HSE06 gives the P21/c monoclinic phase of ZrO2 with Mn dopants at 9.38% of cation sites and charge-neutralizing O vacancies at 4.69% of sites (cell and ions relaxed to zero stress, single Zr29Mn3O61 SQS cell) (remark: not checked against measurements) a shortest edge of the pseudocubic cell of 5.168 Å, a middle edge of the pseudocubic cell of 5.179 Å and a longest edge of the pseudocubic cell of 5.317 Å.

LC-ωPBE + transition-state theory with a kT/h prefactor predicts that a near-interface Si dangling-bond defect (two Ge neighbors, one Si neighbor) in HfO2/SiO2/strained Si0.75Ge0.25(001) (lattice-matched in plane to Si) (0.6 Å into the Si0.75Ge0.25 from interface 4, the lower (001) face of Si0.75Ge0.25 against SiO2, total charge 0, reaction: Si• + HF → Si-F + H) (remark: one path at one site in one model; a route with other bond changes is lower; the released atom ends up bonded, not free; not checked against measurements) has a log10 of the zero-point-corrected forward rate per second (at 125 °C) of -8.3, a log10 of the zero-point-corrected forward rate per second (at 400 °C) of 0.6, a log10 of the zero-point-corrected reverse rate per second (at 125 °C) of -8.7 and a log10 of the zero-point-corrected reverse rate per second (at 400 °C) of 0.3.

RPBE-D3//r2SCAN+rVV10 gives CO adsorbed on bare monoclinic ZrO2(-111) (coverage 0.75 per nm², intact) an adsorption energy (negative if bound) of -0.39 eV.

HSE06 gives Au on a lattice site (Au_{Si}) in diamond cubic Si (charge +1, spin 1, about Cs symmetry, nucleus: Si with 4 Si at 2.34 to 2.36 Å, 3.88 Å from the atom with the most spin, mean of 2 alike) (remark: the ground state is unsure) a net spin on the atom (in its Voronoi cell) of 0.037 electrons, a net s spin on the atom (in its PAW sphere) of 0.001 electrons, a net p spin on the atom (in its PAW sphere) of 0.012 electrons and a net d spin on the atom (in its PAW sphere) of 0.003 electrons.

r2SCAN gives an O atom (bonded to 1 In and 2 Ga; 3.64 Å from the defect) at interstitial H (charge -1; as a hydroxyl; nearest metals Ga at 2.4 Å, In at 2.5 Å, Ga at 2.8 Å, Ga at 2.9 Å and In at 3.0 Å) in amorphous In-Ga-Zn oxide (In:Ga:Zn = 1:2:1) (remark: not checked against measurements; a learned potential made the glass; it may ionize in a larger cell; metals trap two of the electrons, and in HSE06 such forms are almost never as stable as charge +1; includes a lasting rearrangement of the glass; without the cell's charged background, about 0.2 eV higher per unit of positive charge; with the core hole its sign may differ) an initial-state O 1s binding-energy shift (relative to its element's mean in the defect-free film) of 0.15 eV and an initial-state O 1s binding-energy shift (relative to the same atom without the defect) of 0.14 eV.

rev-vdW-DF2//r2SCAN+rVV10 gives the etch step (*Si)2(*SiH)Ge(OH) + H2O(g) → (*Si)(*SiH)Ge(OH)2 + *SiH (H2O breaking the Ge-Si back bond) on hydrogen-passivated Si0.5Ge0.5(100)-2×1 surface with a single H bonded to every dimer atom (cleavage of the 2.42 Å bond of the Ge initially coordinated by O at 1.81 Å and Si at 2.40, 2.42 and 2.46 Å, cell area 1.22 nm²) (remark: r2SCAN+rVV10 missed its lab check on barriers; one random arrangement of the alloy) an activation barrier (from the adsorbed state) of 1.70 eV, a transition-state energy (relative to the separated reactants) of 1.24 eV and a reverse barrier of 0.94 eV.

RPBE ΔSCF on r2SCAN+rVV10 geometries predicts that a Br atom (bonded to 3 Cu of the surface; one of 2 alike) of reacted GeBr4 (split into Br2Ge (on Cu) and 2 × Br (on Cu)) on clean Cu(111) (coverage 1.14 × 10¹⁴ cm⁻²) (remark: its lab check passed, but had no case like this; other products may be lower) has a core-level Br 3d5/2 binding energy (from the Fermi level, calibrated to one measured line) of 68.79 eV.

r2SCAN + T-matrix and Boltzmann transport predicts that Li incorporated on the In sublattice (Li_{In}) in zinc-blende InP (defects of charge -2 at 1 × 10²⁰ cm⁻³, no scattering by free electrons or holes) (remark: this method missed its lab check on dopants that give free carriers; the defect's scattering is probably a little low; the change in the bonds probably reaches beyond the atoms calculated) has a lattice thermal conductivity at 200 K of 31.1 W/(m K), a lattice thermal conductivity at 400 K of 18.5 W/(m K) and a lattice thermal conductivity at 600 K of 13.2 W/(m K).

HSE06 ΔSCF on r2SCAN+rVV10 geometries gives an N atom (bonded to 2 C and Ti) of intact adsorbed Ti(NMe2)4 on clean (100) surface of MgO (coverage 0.71 × 10¹⁴ cm⁻²) (remark: not checked against measurements) a core-level N 1s binding-energy shift (relative to N bonded to 2 C and Ti in gaseous Ti(NMe2)4) of -0.79 eV.

r2SCAN gives an interstitial Si atom (Si_{i}) in cubic Y2O3 in Ia-3 a distance from the Si atom to its nearest neighbour, O (charge +4) of 1.64 Å, a distance from the Si atom to its nearest neighbour, O (charge +2) of 1.72 Å, a distance from the Si atom to its nearest neighbour, O (charge 0) of 1.74 Å, a distance from the Si atom to its nearest neighbour, O (charge -1) of 1.75 Å and a distance from the Si atom to its nearest neighbour, O (charge -2) of 1.75 Å.

LAK on r2SCAN geometries gives germanium (space group Fd-3m) substitutionally doped with arsenic to 8.1×10²⁰ atoms/cm³ (1.85 atomic percent) (neutral dopants in a periodic supercell, undoped r2SCAN lattice parameters, without SOC, CBM taken at L) (remark: the same calculation in HSE06 missed its lab check) a computed change in the band gap on doping (between the host-like band edges) of -0.067 eV.

PBEsol ΔSCF on r2SCAN+rVV10 geometries predicts that an F atom (bonded to Mo; 3.0 Å above the adsorbate-free surface's top heavy atom) of intact adsorbed MoF6 on clean NiSi(010) (Pnma setting, b the shortest axis) (coverage 0.89 × 10¹⁴ cm⁻²) (remark: not checked against measurements; the thin slab distorts; the surface is metastable, as it has a lower form; partly dissociated, with a bond stretched by over 18%; at best metastable, as a reacted form is lower) has a core-level F 1s binding-energy shift (relative to F bonded to Mo in gaseous MoF6, after adding the adsorbate-free surface's work function) of -4.15 eV.

PBE0-D3(BJ)//ωB97X-D3(BJ) gives the gas-phase dissociative electron attachment e⁻ + PH2(tBu) → PH2⁻ + tBu (remark: not checked against measurements) a thermochemical threshold energy at 0 K of 1.46 eV.

r2SCAN gives Hf on a lattice site (Hf_{Mo}) in cubic Mo in Im-3m (remark: not checked against measurements) a solution energy (against bulk Hf) of -0.40 eV.

r2SCAN+rVV10//rev-vdW-DF2 predicts that the elementary step AlH(CH3)2* + RuCl2(CO)3* → AlH(CH3)2Cl* + RuCl(CO)3* on Al-terminated RuAl(100) (remark: the same calculation in rev-vdW-DF2 missed its lab check; close to its periodic image, so may depend on the cell's size; only an estimate, as no saddle converged) has an activation barrier from the separately adsorbed reactants of 0.26 eV.

RPBE ΔSCF on r2SCAN+rVV10 geometries gives a C atom (bonded to H and 2 C; one of 5 alike) of intact adsorbed aniline on (111)-oriented CoSi2 with a bare surface ending in the atomic planes Si, Co, Si (coverage 0.91 × 10¹⁴ cm⁻²) (remark: not checked against measurements) a core-level C 1s binding-energy shift (relative to C bonded to H and 2 C in gaseous aniline, 1.39 and 1.39 Å from its heavy neighbours, after adding the adsorbate-free surface's work function) of -0.47 eV.